Simulation summary

Crystal & Space group & Functional & Excess of the smallest direct bandgap over the fundamental bandgap at the DD-r2SCANH level [eV] \\
\hline
CsBrCl$_{2}$ & Pnma & DD-r2SCANH with spin-orbit coupling & 0.03 \\
ordered InSe$_{0.5}$S$_{0.5}$ & C2/c & DD-r2SCANH with spin-orbit coupling & 0.96 \\
BiInO$_{3}$ (bismuth indium oxide) & Pnma & DD-r2SCANH with spin-orbit coupling & 0.12 \\
RbBr$_{3}$ (rubidium bromide) & R$\bar{3}$m & DD-r2SCANH with spin-orbit coupling & 0.28 \\
β-Cd$_{3}$TeO$_{6}$ & - & DD-r2SCANH with spin-orbit coupling & 0.02 \\
KInI$_{2}$ (potassium indium iodide) & R$\bar{3}$m & DD-r2SCANH with spin-orbit coupling & 0.00 \\
SbPO$_{4}$ & P2$_{1}$/m & DD-r2SCANH with spin-orbit coupling & 0.40 \\
BiScO$_{3}$ (bismuth scandium oxide) & R3c & DD-r2SCANH with spin-orbit coupling & 0.07 \\
LiYS2 & P-3m1 & DD-r2SCANH with spin-orbit coupling & 0.68 \\
K$_{3}$Ta$_{3}$V$_{2}$O$_{14}$ (potassium tantalum vanadium oxide) & P31m & DD-r2SCANH with spin-orbit coupling & 0.54 \\
Cs2LiRhBr6 & P-3m1 & DD-r2SCANH with spin-orbit coupling & 0.02 \\
CuAg$_{4}$I$_{4}$Br & I4 & DD-r2SCANH with spin-orbit coupling & 0.44 \\
Ba$_{2}$LaGaO$_{5}$ (barium lanthanum gallium oxide) & Ama2 & DD-r2SCANH with spin-orbit coupling & 0.11 \\
Zn$_{2}$SbI & P$\bar{4}$m2 & DD-r2SCANH with spin-orbit coupling & 0.00 \\
AlNaSeS & C2/c & DD-r2SCANH with spin-orbit coupling & 0.05 \\
CsRbO (cesium rubidium oxide) & R3m & DD-r2SCANH with spin-orbit coupling & 0.59 \\